First-principles data

According to PBEsol (partly with r2SCAN force constants) + T-matrix and Boltzmann transport, the point defect P_N in wurtzite GaN (P63mc) (electrically neutral, 1x10^20 defects/cc) (remark: the same calculation in r2SCAN missed its lab check) has an average phonon-defect relaxation rate 1/τ at 1 THz, mass mismatch only of 0.0028 ns⁻¹, an average phonon-defect relaxation rate 1/τ at 1.5 THz, mass mismatch only of 0.014 ns⁻¹, an average phonon-defect relaxation rate 1/τ at 2 THz, mass mismatch only of 0.046 ns⁻¹, an average phonon-defect relaxation rate 1/τ at 3 THz, mass mismatch only of 0.26 ns⁻¹, an average phonon-defect relaxation rate 1/τ at 4 THz, mass mismatch only of 1.2 ns⁻¹ and an average phonon-defect relaxation rate 1/τ at 6 THz, mass mismatch only of 1.1 ns⁻¹.
According to r2SCAN meta-GGA, the point defect Au_i in ZrHfO4 (Pc) (ordered phase of the alloy, lowest-energy point on the hopping path) (remark: depends on the cell's size; a rival form or path lies close; not checked against measurements) has a lowest principal elastic dipole moment at charge +3 and EF = Ev (positive sign: defect expands the lattice) of 23.2 eV, an intermediate principal double-force moment of the defect (elastic dipole, positive = expansive), charge +3, Fermi level at the top of the valence band of 25.9 eV and a largest eigenvalue of the defect force-dipole tensor at charge +3, with the Fermi level at the valence band edge (positive when the defect expands the lattice) of 47.7 eV.
According to HSE06 hybrid DFT, the point defect F_O in theta-Al2O3 (charge 0, spin 1/2, on the O site with 3 Al at a mean 1.79 Å, about Cs symmetry, nucleus: O with 3 Al at 1.75 to 1.87 Å, 1.75 Å from the atom with the most spin, mean of 2 alike) (remark: this charge is never the stable one) has a PAW-sphere p spin population of the atom of 0.027 electrons.
At the DFT (PBEsol) level, Y-substituted Al0.75Sc0.25N in the layered hexagonal phase, kept flat, with Y at 16.7% cation-site occupancy (in-plane lattice fixed to that of wurtzite (0001) at +2% biaxial strain, one Al28Sc12Y8N48 special quasirandom structure) (remark: not checked against measurements) shows a lattice parameter a of 3.425 Å and a lattice constant c of 4.519 Å.